- (11-20) CrNiTe2 surface (P-3m1, no. 164), film 8.0 angstroms in thickness: PBE magnetic moment 0.7 μB per atom
- orthorhombic CsAlH4, Co_Al, site fraction 1/4: AM05 theoretical widest gap near the Fermi level 2.109 eV, theoretical gap between filled and empty levels 2.109 eV